Formula  Symmetry  Method  Formation enthalpy [eV/atom]
AlBNSb  P-6m2  r2SCAN+D3(BJ)  0.30
ordered WS1.5Te0.5  Imm2  PBE+D3(BJ)  -0.70